optB88-vdW//rev-vdW-DF2 gives the reaction CH3CH* → CH3C* + H* on Rh(211) (remark: not checked against measurements) an energy change of the surface reaction, each species adsorbed on its own of -0.49 eV.
HISS gives hydrogen interstitial (H_i) in a-In-Ga-Zn-O with In:Ga:Zn = 5:1:6 (162-atom sample no. 4) (remark: a learned potential made the glass; not checked against measurements) a conduction band minimum minus the (+1/-1) transition level from the lowest formation energy over sites in each charge state (only the hydride included for -1) of -0.68 eV and an EC − ε(+1/-1) with each charge state at its lowest-energy site of -0.44 eV.
r2SCAN + T-matrix and Boltzmann transport predicts that an antimony substitutional on silicon in β-Si₃N₄ (charge -1, Sb relaxed off the site, like an interstitial beside a vacancy, no free-carrier scattering, 1e20 defects/cm³) (remark: this method missed its lab check on dopants that give free carriers; the defect's scattering is probably a little low; this method makes the pure crystal's conductivity far too high) has an average rate of phonon scattering by defects at 2 THz of 3.8 ns⁻¹, an average rate of phonon scattering by defects at 3 THz of 110 ns⁻¹, an average rate of phonon scattering by defects at 4 THz of 180 ns⁻¹, an average rate of phonon scattering by defects at 6 THz of 140 ns⁻¹, an average rate of phonon scattering by defects at 8 THz of 190 ns⁻¹ and an average rate of phonon scattering by defects at 12 THz of 150 ns⁻¹.
r2SCAN+rVV10 gives a vacuum-separated Hf₀.₅Zr₀.₅O₂ (110) slab containing 6 cation planes and constructed from the tetragonal structure (space group P42/nmc) (indexed on a 3.6 × 3.6 × 5.2 Å cell, Hf and Zr in alternate planes, with 2 NH3 taken up on each face per 26 Å² cell) (remark: not checked against measurements; it may have no barrier to the lower form; only metastable) a Δd_1,2/d_bulk (cation layers counted from the surface, average of both surfaces) of -1.5 %, a Δd_2,3/d_bulk (cation layers counted from the surface, average of both surfaces) of 0.6 % and a Δd_3,4/d_bulk (cation layers counted from the surface, average of both surfaces) of 0.0 %.
HSE06 (partly with r2SCAN force constants) + T-matrix and Boltzmann transport gives the iron interstitial in wurtzite AlN in P6₃mc (charge +1, 3 unpaired electrons, no free-carrier scattering, averaged over directions) (remark: the same calculation in r2SCAN missed its lab check on dopants that give free carriers; the defect's scattering is probably a little low; leaves out scattering by the defect's spin or reorientation) a lattice thermal conductivity at room temperature for a defect concentration of 1 × 10¹⁷ cm⁻³ of 339 W/m-K, a 300 K lattice thermal conductivity at a defect density of 1E18 cm-3 of 332 W/m-K, a lattice thermal conductivity at room temperature for a defect concentration of 1 × 10¹⁹ cm⁻³ of 282 W/m-K, a phononic thermal conductivity at room temperature with 1 × 10²⁰ defects per cubic centimeter of 151 W/m-K and a lattice thermal conductivity (LTC) with 1 × 10^21 defects/cm^3 at room temperature of 51.8 W/m-K.
optB88-vdW//rev-vdW-DF2 gives SiCl(ads) on Mo₅Si₃(110) with Si termination (remark: the same calculation in rev-vdW-DF2 missed its lab check) a formation energy referenced to gas-phase SiH₄, HCl and H₂ of -1.44 eV.
TASK gives a-ZrO₂/a-Al₂O₃ interface with a nearby oxygen vacancy (1.1 Å into the amorphous Al2O3 from interface 2, at a site bonded to 2 Al + 1 Zr) (remark: one site in one model; shallow levels aren't counted; a lower structure may be missing) an equilibrium charge state for EF = E_VBM of a-ZrO₂ of 2 e and a stable charge state at the CBM of amorphous ZrO₂ of 0.00 e.
GGA-PBEsol predicts that the platinum–vacancy pair in fcc Ni (in the lowest form on its migration path) (remark: a rival form or path lies close; the same calculation in RPBE missed its lab check) has a relaxation volume of 1.5 Å^3.
HSE06+rVV10 on r2SCAN+rVV10 geometries gives one Nb atom on free-standing pristine monolayer h-BN (remark: the same calculation in r2SCAN+rVV10 missed its lab check) an E_sheet + E_free atom − E_sheet+atom at the most stable site of 0.92 eV and a transition-state energy for penetration relative to the free atom of 4.28 eV.
r2SCAN+rVV10 gives the reaction O-Hf(C5H5)(NMe2)2* + O3 → O-Hf(NMe2)2(C5H5O3)* (oxidant's insertion; following O-H* + HfCp(NMe2)3 → O-Hf(C5H5)(NMe2)2* + HNMe2; the grafted Hf is bonded to one O of the surface) on α-cristobalite SiO2(101) with 4.9 single silanols per nm² (1.63 nm² cell) (remark: not checked against measurements; a lower path may exist; a spin crossing wasn't calculated; one determinant describes ozone poorly) an apparent barrier referenced to separated reactants of -0.21 eV and an activation energy for the back reaction of 0.64 eV.
ωB97M-V//r2SCAN+rVV10 predicts that a freestanding MoSe₂ monolayer with adsorbed AlCl₃ (coverage 0.66 per nm², intact) (remark: not checked against measurements) has an adsorption energy relative to ½ Al₂Cl₆ of -0.16 eV.
r²SCAN gives Mo dissolved interstitially in amorphous silicon nitride SiN:H with 20% H (charge 0, mean over cells' lowest sites) (remark: this method missed its lab check; the glass is a bond-switching model) a nearest-neighbor distance of Mo of 1.72 Å.
r2SCAN ΔSCF on r2SCAN+rVV10 geometries gives a surface F atom (bonded to Hf; 0.5 Å below the adsorbate-free surface's top heavy atom) beside reacted AlMe3 (split into CH3Al (on F) and C2H6 (with no bond to the surface)) on HfO₂(-111) (monoclinic, fluorinated, F coverage 18.3 nm⁻²) (coverage 0.76 per nm²) (remark: its lab check passed, but had no case like this; the surface is metastable, as it has a lower form; other products may be lower) a F 1s binding energy (referenced to the vacuum level of the adsorbate-free surface, calibrated to one measured line) of 691.26 eV.
r2SCAN on r2SCAN+rVV10 geometries predicts that reacted HfBr4 (split into Br3ClHf (with Cl from the slab, with no bond to the surface) and Br (on Si)) on Si(100)-(2×1):Cl with Cl–Si–Si–Cl dimers (coverage 0.85 per nm²) (remark: other products may be lower) has a vacuum level with the adsorbate relative to that of the adsorbate-free surface of 0.04 eV.
ωB97M-V//ωB97X-D3(BJ) predicts that gaseous Ru(CO)3(PMe3) (name: tricarbonyl(trimethylphosphine)ruthenium) (remark: not checked against measurements) has a vertical ionization potential of 7.26 eV, an adiabatic ionization energy (AIE) of 6.25 eV, a vertical electron affinity (VEA) of 0.65 eV, an EA_ad of 1.12 eV and a VDE of the anion of 1.88 eV.
ωB97M-V/SMD//B3LYP-D4 predicts that the intermediate in the aqueous cleavage of the Si-H bond of Si(OSiH3)2(SiH3)-H (a cluster model of silicon's native oxide) by F⁻ (3 further explicit waters, etchant at 1 mol/L, associative path; at this point: adduct) has a Si-H WBO (bond to leaving group) of 0.85, a q_IAO(central Si) of 1.25 e, an IAO charge q(H) of the leaving atom of -0.21 e and a Wiberg bond order of the new Si–F bond of 0.39.
HSE06 (partly with r2SCAN force constants) + T-matrix and Boltzmann transport predicts that Nb on C's site in 3C-SiC in F-43m (charge +3, Nb relaxed off the site, like an interstitial beside a vacancy, no free-carrier scattering) (remark: the same calculation in r2SCAN missed its lab check on dopants that give free carriers; the defect's scattering is probably a little low; may not be converged in the phonon mesh; rough, as it's largely extrapolated to long waves) has a lattice thermal conductivity (LTC) with 1 × 10^21 defects/cm^3 at room temperature of 54.5 W/m-K.
PBE0-D3(BJ)/SMD//B3LYP-D4 gives aqueous acid attack by H₃O⁺ on cluster-modeled SiO₂ (Si(OH)₃-OSi(OH)₃) with hydrolytic Si-O bond rupture (4 further explicit waters, etchant at 1 mol/L, associative path) (remark: this method missed its lab check; in ωB97M-V/SMD it lies below a neighboring minimum, so is no barrier from that side; probably too high, as the hydronium must stay beside the bond) a TS2 free energy referenced to the free reactants (H-transfer step, T = 25 °C) of 71.7 kJ/mol.
rev-vdW-DF2//r2SCAN+rVV10 gives the reaction Ru(PhEt)(Et-chd·H)* + H2 → RuH(PhEt)* + Et-chd·H2 on O-Ru(PhEt)(Et-chd·H)* on a-Al₂O₃ (7.2 OH per nm²), formed by reaction of Ru(PhEt)(Et-chd) with O-H* (1.11 nm² cell) (remark: not checked against measurements; a higher saddle may lie on the way; a lower path may exist; its electronic state is in doubt; one patch of a glass that a learned potential made; the slab has a lower form) an ETS − EIS, with the adsorbed state as initial state (IS) of 1.47 eV and a transition-state energy referenced to the reactants at infinite separation of 1.36 eV.
DD-PBE0 on HSE06 geometries predicts that a zinc substitutional on indium paired with the hydrogen interstitial in bixbyite In₂O₃ (charge +1, spin 1/2, on the In site with 6 O at a mean 2.19 Å, about C1 symmetry, nucleus: In with 6 O at 2.14 to 2.21 Å, 2.16 Å from the atom with the most spin) has an indium-115 quadrupole coupling constant eQV_zz/h of -85.5 MHz and a net unpaired spin inside the atomic Voronoi polyhedron of -0.009 electrons.
detailed balance with unit sticking on rev-vdW-DF2 gives the PH₃ adsorbate on the Al/Ir-terminated IrAl(110) facet (remark: this method missed its lab check on binding energies) a log₁₀ of the desorption rate coefficient in s⁻¹ at 200 °C of -2.1, a log₁₀ of the desorption rate coefficient in s⁻¹ at 300 °C of 0.9 and a log₁₀ of the desorption rate coefficient in s⁻¹ at 400 °C of 3.1.
HISS + transition-state theory with r2SCAN prefactors gives interstitial H in amorphous InGaZnO4 (cooled at 3 K/ps) (168-atom sample no. 5) (remark: a learned potential made the glass; the activation energy is too high, to judge by measurements) a log10 of the defect diffusion coefficient in cm²/s for charge state +1 at 100 °C of -16.0, a log10 of the defect diffusion coefficient in cm²/s for charge state +1 at 200 °C of -13.0, a log10 of the defect diffusion coefficient in cm²/s for charge state +1 at 300 °C of -11.0 and a log10 of the defect diffusion coefficient in cm²/s for charge state +1 at 400 °C of -9.6.
r²SCAN predicts that a Zn atom (bonded to 4 O; 3.46 Å from the defect) at an O vacancy holding one H (charge -1; as H on metal; the missing O was bonded to 1 In, 1 Ga and 2 Zn; nearest metals Ga at 1.9 Å, Zn at 2.0 Å, Zn at 2.3 Å, In at 2.9 Å and Zn at 3.5 Å) in amorphous phase of In-Ga-Zn-O with 1:3:6 cation stoichiometry (remark: such values missed their lab check; a learned potential made the glass; it may ionize in a larger cell; metals trap two of the electrons, and in HSE06 such forms are almost never as stable as charge +1) has a ⁶⁷Zn NQCC (C_Q) of 19.7 MHz and an electric field gradient asymmetry parameter of 0.26.
HSE06 predicts that a zirconium substitutional on tungsten in 2H-WSe₂ (with the pure elements as reservoirs) (remark: a hybrid suits this metal reservoir poorly; not checked against measurements) has an E_form (EF at midgap) of -1.67 eV, a ground-state defect charge for EF − EV = Eg/2 of -2 e, a formation energy at the VBM for charge state -1 of -0.90 eV and a formation energy at the VBM for charge state -2 of -0.15 eV.
ωB97M-V/C-PCM//B3LYP-D4 gives the aqueous cleavage of the Si-Si bond of Si(OH)3-SiH2OH (a cluster model of silicon) by HF (3 further explicit waters, etchant at 1 mol/L, associative path) (remark: this method missed its lab check) a reactant-complex free energy at 25 °C, referenced to the free reactants of 15.0 kJ/mol, a G_rel of the Si–F bond-forming, H-transfer transition state TS1 (25 °C, zero at separated reactants) of 56.6 kJ/mol, a ΔG of the first intermediate (adduct) vs. separated reactants at 25 °C of 35.2 kJ/mol, a ΔG(TS2, Si–Si cleavage) vs. separated reactants at 25 °C of 84.9 kJ/mol, a free energy of intermediate 2, with the bond cleaved and a new group on the centre, relative to the isolated reactants at 25 °C of 42.4 kJ/mol and a Gibbs free energy change at 25 °C from the separated reactants to the third transition state (2 H transfers) of 56.5 kJ/mol.
rev-vdW-DF2//r2SCAN+rVV10 gives the removal of one surface atom as WF5(g) on initially unpassivated tungsten (110) surface with fluorine adsorbed to an areal density of 28.3 atoms/nm² (0.85 nm² cell) (remark: not checked against measurements; a rebuilt layer, which a real surface needn't reach; an upper bound) an energy of removal at the most favourable site found, using surface ligands where any are needed of 1.89 eV.
HSE06 on r2SCAN geometries predicts that InGaZnO₄:Ge (R3m, 25% substitution on the In site, [Ge] = 3.1×10²¹ cm⁻³) (crystal with Ga and Zn in separate layers, periodic array of neutral dopants, at the undoped r2SCAN lattice, no spin-orbit coupling) (remark: this method missed its lab check) has a Drude effective mass in the c direction of the dopant-free host with the same number of electrons in rigid bands of 1.05 m0 and an optical mass tensor component normal to c for undoped host bands rigidly filled to the same electron density of 0.532 m0.
HSE06 ΔSCF predicts that a Si atom (bonded to 3 O at 1.63 to 1.66 Å and 1 Si at 2.42 Å; 1.4 Å from the defect's centre; 2.5 Å into the amorphous SiO2 from the interface) at an O vacancy (charge 0; 3.1 Å into the amorphous SiO2 from the interface) in a stack of SiO₂ film on the Si(001) substrate (remark: atoms' shifts narrowly missed their lab check; one small model of the interface; the frozen core made Si's shifts 12% too large in test molecules; includes this model's interface dipole) has a silicon 2p core-electron binding energy relative to its average inside the Si with the defect absent of 3.44 eV.
GGA-PBEsol gives diffusion of the Si vacancy along the coincidence interface of tetragonal MoSi2(110) with Si-terminated 3C-SiC(111) (matched at 4:9 surface cells, rotated by 0.1°, SiC strained by -2% and -2.3%) (remark: the same calculation in r2SCAN missed its lab check; an idealized interface) a ΔE_seg (reference: same defect in bulk MoSi₂, negative = segregation favored) of -0.91 eV.
GGA-PBEsol gives ytterbium-doped tetragonal ZrO₂ (space group P42/nmc) with Yb on 12.5% of its cation sites and compensating vacancies on 3.12% of its O sites (stress-free, one quasi-random Zr28Yb4O62 cell) (remark: not checked against measurements) a shortest pseudocubic lattice parameter of 5.097 Å, an intermediate pseudocubic lattice parameter of 5.104 Å and a longest pseudocubic axis of 5.134 Å.
RPBE gives a nickel substitutional on silicon in Si2 Zr1 in Cmcm (the 4c Si site whose nearest neighbor is Si at 2.60 Å) (remark: not checked against measurements) a ΔEf relative to the most stable Ni site (Zr-rich limit set by E_f = 0 for a native defect) of 0.00 eV, a ΔEf relative to the most stable Ni site (Si-rich limit set by E_f = 0 for a native defect) of 1.18 eV and an E_f − E_f,min for Ni sites at mid-range chemical potentials of 0.00 eV.
scalar-relativistic r2SCAN predicts that the Rb–Pb pair (neutral atoms, isolated) (lowest electronic state found, head-on collision, by centre-of-mass energy) (remark: not checked against measurements; lacks spin-orbit coupling, which matters here) has a r_min at 1 eV of 2.443 Å, a r_min at 3 eV of 2.241 Å, a r_min at 10 eV of 1.909 Å, a r_min at 30 eV of 1.591 Å and a r_min at 100 eV of 1.256 Å.